Computed values

transition-state theory on rev-vdW-DF2//r2SCAN+rVV10 predicts that the reaction H* + H* → H2(g) (recombinative desorption) at the two atoms of one dimer (Ge-H and Ge-H) on otherwise clean germanium (001)-(2×1) surface (periodic surface cell, 2.56 nm²) (remark: r2SCAN+rVV10 missed its lab check on barriers; a higher saddle may lie on the way; other bonds change too; the surface rearranged as it relaxed) has a log k (base 10, s⁻¹), 300 °C of -0.5, a log k (base 10, s⁻¹), 400 °C of 1.6 and a log k (base 10, s⁻¹), 500 °C of 3.2.
r2SCAN+rVV10 predicts that wurtzite-type Al0.75Sc0.25N with boron substituted on 4.17% of the cation sites (0 GPa, Al34Sc12B2N48 quasirandom supercell, single configuration) (remark: this method missed its lab check) has an εxx^∞ (x ⊥ c) of 4.86 and an extraordinary component of the high-frequency dielectric tensor, E ∥ c of 5.09.
optB88-vdW//rev-vdW-DF2 predicts that the reaction TiI4* + SiI3* → TiI3* + SiI4* on Si-terminated C49-TiSi2(021) (axes a < c < b) (remark: the same calculation in rev-vdW-DF2 missed its lab check; the surface itself rearranges; an adsorbate has partly split; close to its periodic image, so may depend on the cell's size; further bonds break past the saddle; the top lies below the separated reactants or products) has an activation barrier with respect to the separately adsorbed reactants of 0.56 eV.
r2SCAN-D4//ωB97X-D3(BJ) predicts that the SiH(OH) + H channel of gas-phase SiH2(OH) dissociation (remark: not checked against measurements) has a bond dissociation energy D_0 of 2.60 eV.
r2SCAN predicts that Al migration by the vacancy mechanism in Ir (space group Fm-3m) (on Ir's site, paired with a vacancy of Ir) has a QTAIM charge of Al in the ground-state configuration of 2.27 e, a m_Al, lowest-energy state of 0.0 μ_B, a defect-induced volume change upon relaxation, lowest-energy state of -5.5 Å³ and a d_min(Al-Ir) in the lowest-energy configuration of 2.66 angstrom.
ωB97X-D3(BJ) gives gaseous HfCl4(PH3)⁻ (doublet, anion of: tetrachloro(phosphine)hafnium) a distance from the Hf centre to the nearest ligand Cl atom of 2.425 angstrom, a longest Hf–Cl distance from the central atom to a ligand of 2.443 angstrom, a Hf–P interatomic distance of 2.645 angstrom, a minimum bond angle θ(Cl–Hf–Cl) of 94 degrees, a largest ∠Cl–Hf–Cl of 154 degrees and a minimum Cl-Hf-P angle of 81 degrees.
LC-ωPBE-D3(BJ)/SMD//B3LYP-D4 predicts that the aqueous cleavage of the Si-O bond of Si(OH)3-OSO2OH (a cluster model of SiO2 in sulfuric acid) by water (pure water, 3 explicit water molecules added, associative alternative to the lowest pathway identified) (remark: this method missed its lab check) has an effective activation Gibbs energy at 25 °C (maximum rise above the lowest preceding minimum, reactants included) of 43.0 kJ mol⁻¹.
HSE06 ΔSCF on r2SCAN geometries gives the nearest metal to an H on metal at an O vacancy holding one H (charge +1) in non-crystalline In-Ga oxide of metal composition In:Ga = 1:1 (remark: not checked against measurements; a learned potential made the glass; without the cell's charged background, about 0.2 eV higher per unit of positive charge; some sites include a lasting rearrangement of the glass) a minimum In 3d core-level shift (CLS) across 4 In sites, referenced to the mean In binding energy in the defect-free film of -0.20 eV and a shift in In 3d core-electron binding energy (ΔCEBE) from the In average of the film without defects, maximum of 4 indium sites of 0.32 eV.
PBE0-D3(BJ) on r2SCAN+rVV10 geometries predicts that the reaction Si-O + H2O → Si-OH + H-O of one molecule with one Si-O bond in Y2Si2O7 in the amorphous state (at one 1.62 Å bond between the attacked Si (bonded to 4 O) and the leaving O (bonded to 1 Si and 2 Y, at 94° and 126° to the bond), selected for its low transition state) (remark: barely checked against measurements; a learned potential made the glass; other bonds change too; probably about 0.2 eV too low, to judge by coupled cluster on molecules; the search is unsure in glasses with a metal; includes the molecule's move from another atom, where it may react more easily; the attacked bond doesn't fully break) has a transition-state energy above the molecule's lowest state beside the bond of 1.29 eV.
ωB97M(2)//PBE0-D3(BJ) predicts that the gas-phase reaction InBr3(PMe3) → InBr3 + PMe3 (remark: this method missed its lab check) has a bond dissociation enthalpy at 298 K of 137.2 kJ mol⁻¹.
RPBE + transition-state theory with r2SCAN vibrations gives RhSi (space group Pnma) (stoichiometric crystal) (remark: the same calculation in r2SCAN missed its lab check on diffusion in compounds; a lower path may exist) a diffusion activation energy Q of Rh along [100] for net transport, not tracer diffusion, at 300 °C of 4.35 eV, a log₁₀(Da / cm² s⁻¹) for net Rh transport at 100 °C (non-tracer) of -58.4, a log₁₀(Da / cm² s⁻¹) for net Rh transport at 300 °C (non-tracer) of -38.0 and a log₁₀(Da / cm² s⁻¹) for net Rh transport at 400 °C (non-tracer) of -32.3.
rev-vdW-DF2 predicts that the transition state for diffusion of N into the Ru(10-10) surface (1.4 N atoms/nm², between its most stable site up to 2.15 Å deep and that 2.15 to 4.3 Å deep) has a greatest distance moved by a host atom of 0.41 angstrom and a lattice distortion energy of the host of 1.82 eV.
rev-vdW-DF2 gives the band of the O-H stretch of weakly hydrogen-bonded OH bonded to Si (one mode per cell) at the reacting site after the step O-H* + SiMe3Cl → O-SiMe3* + HCl on a-SiO2 terminated by OH at an areal density of 4.1 nm⁻² (supercell cross-section 1.5 nm²) (remark: such values missed their lab check in r2SCAN+rVV10; one small patch, and a learned potential made the glass; the product may have lower forms) an ω_harm of 3648 cm⁻¹.
rev-vdW-DF2 predicts that an adsorbed layer of NH3 on Al-terminated RuAl(100) (cell cross-section 1.07 nm^2) (remark: at best metastable in rev-vdW-DF2; the program warned about an electronic state) has a Φ at 8.4 adsorbates per nm² of 2.55 eV and a mean net charge per adsorbate from Bader analysis, coverage 8.4 per nm² of -0.27 e.
r2SCAN + Boltzmann transport with a constant mean free path gives 1H-CaAlSi (DFT-r2SCAN optimised crystal structure) (remark: not checked against measurements) a relative resistivity change in a transverse magnetic field (orbital effect, averaged over three axes, B times mean free path of 100 T nm) of 0.42 %, a relative resistivity change in a transverse magnetic field (orbital effect, averaged over three axes, B times mean free path of 1000 T nm) of 18 %, an orbital magnetoresistance with field parallel to current (average of three axes, B times mean free path = 100 T nm) of 0.23 % and an orbital magnetoresistance with field parallel to current (average of three axes, B times mean free path = 1000 T nm) of 12 %.
HSE06 predicts that interstitial O atom in a TiN(001)/amorphous HfO2/TiN(001) structure with 5.2 O/nm² added (1.5 Å from the outermost atomic plane of the electrode at interface 1, 8.6×10¹³ cm⁻²) (remark: one site in one model; includes another atom's leaving its site; includes a wider rearrangement of the stack; not checked against measurements) has a formation energy at the metal gate Fermi level, chemical potential from O2 molecules of -1.55 eV.
DD-PBE0 on HSE06 geometries predicts that a vacancy of Zr in HfZrO4 (space group Pc) (polar orthorhombic phase, Hf and Zr in alternate (001) planes, charge -1, spin 1/2, about C1 symmetry, nucleus: Hf with 7 O at 2.06 to 2.38 Å, 3.23 Å from the atom with the most spin) (remark: the state is in doubt) has a site spin magnetisation (Voronoi-cell integration) of -0.003 electrons.
HSE06-D3(BJ)//r2SCAN+rVV10 gives the etch step (*N)2(*NH)SiCl + HF(g) → (*N)2(*NH)SiF + HCl(g) (HF replacing Cl) on β-Si3N4(0001) with 6.0 Cl and 6.0 NH per nm² (1.50 nm² cell) (remark: not checked against measurements) a pre-reaction adsorption energy (negative = favorable) of -0.17 eV, a relative energy of the separated products (separated reactants = 0) of -0.46 eV, an energy of reaction from infinitely separated reactants to surface-bound products prior to desorption of -0.70 eV and a desorption energy of the gas-phase product of 0.24 eV.
ωB97M-V//ωB97X-D3(BJ) gives the gas-phase dissociative electron attachment e⁻ + SnMe2(OH)2 → SnMe2(OH) + OH⁻ (remark: not checked against measurements) a minimum energy thermochemically required for the reaction at 0 K of 2.34 eV.
r2SCAN+rVV10//rev-vdW-DF2 gives an adlayer of atomic Ti on Si-terminated TiSi(210) (axes b < c < a) (0.97 nm² cell) (remark: not checked against measurements; lies above a mixture of thinner and denser layers in rev-vdW-DF2; the program warned about an electronic state) an E_form per adsorbate (mean, 6.2 nm⁻², μ_Ti = bulk Ti) of 0.65 eV, an E_form per adsorbate (mean, 8.2 nm⁻², μ_Ti = bulk Ti) of 0.51 eV and an E_form per adsorbate (mean, 10.3 nm⁻², μ_Ti = bulk Ti) of 0.41 eV.
RPBE//rev-vdW-DF2 gives the decomposition of chemisorbed or physisorbed AlH2I to surface-bound AlHI and H on Al/Ir-terminated IrAl(110) (remark: this method puts whole depositions too far uphill; a bond is so stretched that an adsorbate may be little more than its pieces) a reaction energy at infinite separation of the adsorbed species of -0.26 eV.
scalar-relativistic LDA gives the isolated neutral Li–Rh diatomic system (lowest-energy state found, classical scattering from the repulsive branch, as a function of c.m. collision energy) (remark: not checked against measurements) a momentum-transport cross section for collisions at 100 eV of 1.83 Å², a momentum-transport cross section for collisions at 300 eV of 0.994 Å², a momentum-transport cross section for collisions at 1000 eV of 0.443 Å² and a momentum-transport cross section for collisions at 3000 eV of 0.175 Å².
r2SCAN with HSE06 band edges gives W in an interstitial position (W_i) in Al7 N8 Sc1 (space group Cm, #8) (atomically ordered alloy) (remark: a lower state may be missing; a further charge may be stable) a highest stable charge q of 6 e and a lower limit of the stable charge states of 0.00 e.
r2SCAN gives GaAs (space group F-43m) doped with 3.4×10²⁰ cm⁻³ C occupying 1.56% of the Ga sublattice (regularly spaced neutral dopants, constrained to the pristine r2SCAN cell) (remark: not checked against measurements) a calculated change in Eg due only to the lattice strain from the dopants of 0.050 eV.
HSE06 gives an O atom (bonded to 1 Si at 1.61 Å and 1 Al at 1.70 Å with an angle of 147°; 0.8 Å into the amorphous SiO2 from the SiO2/HfO2 interface nearest the channel's upper face) in a stack of Si(001)-supported HfO2/SiO2 containing Al dopants (remark: one small model of the interface) a q_IAO(O) in the ground state of -0.94 e.
optB88-vdW//rev-vdW-DF2 gives Al(N(CH3)2)2Cp adsorbed on Al-terminated γ-TiAl(110) (remark: the same calculation in rev-vdW-DF2 missed its lab check on binding energies) a ΔG_ads (harmonic approximation, 200 °C, 10 Pa) of -0.97 eV, a ΔG_ads (harmonic approximation, 300 °C, 10 Pa) of -0.63 eV and a ΔG_ads (harmonic approximation, 400 °C, 10 Pa) of -0.30 eV.
HSE06 on r2SCAN geometries predicts that an In atom (bonded to 6 O at 2.08 to 2.21 Å) in amorphous In-Ga-Zn oxide (In:Ga:Zn = 2:2:1) (defect-free, quenched sample 1) (remark: such values missed their lab check, which had only other elements; a learned potential made the glass) has a ¹¹⁵In nuclear quadrupole coupling constant (C_Q) of 67 MHz.
PBEsol predicts that D022 Al3Hf (space group I4/mmm) has a length of lattice vector a of 3.913 angstrom and a lattice parameter c of 8.834 angstrom. When it is measured, a = 3.893, c = 8.925 Å (D022).
B2GP-PLYP-D3(BJ)//ωB97X-D3(BJ) predicts that electron-impact ion-pair formation of Y⁺ and S⁻ from gas-phase YS (remark: not checked against measurements; a ground state's spin is unsure) has a minimum energy thermochemically required for the reaction at 0 K of 9.54 eV.
TASK predicts that an O vacancy near the interface, SiO2 on Si3N4 (2-coordinated site (all Si) in amorphous SiO2, 1.5 Å away from interface 1) (remark: one site in one model; shallow levels aren't counted; includes a wider rearrangement of the stack) has an only stable charge state within the gap of amorphous Si3N4 of 0.00 e.
scalar-relativistic ωB97M-V predicts that the isolated neutral Kr–In diatomic system (lowest state found, E(AB) − E(A) − E(B)) (remark: not checked against measurements) has an interaction energy ΔE_int at 0.7 Å of 888.8 eV, an interaction energy ΔE_int at 0.8 Å of 544.8 eV, an interaction energy ΔE_int at 0.9 Å of 335.3 eV, an interaction energy ΔE_int at 1 Å of 212.0 eV, an interaction energy ΔE_int at 1.1 Å of 138.6 eV and an interaction energy ΔE_int at 1.2 Å of 93.22 eV.
RPBE//r2SCAN+rVV10 predicts that the ligand transfer F* + HI → I* + HF, which hands I to a top Zr atom (originally bonded to 6 F) on β-ZrF4(100) slab (1.54 nm^2 surface supercell) (remark: r2SCAN+rVV10 missed its lab check on barriers; a lower path may exist) has a reaction barrier with respect to the adsorbed reactant of 0.43 eV, an ETS − E_separated reactants of 0.72 eV, an energy barrier of the back reaction from the adsorbed products of 0.11 eV and an Ea,overall (largest rise from any state to a later one, incl. desorption) of 0.72 eV.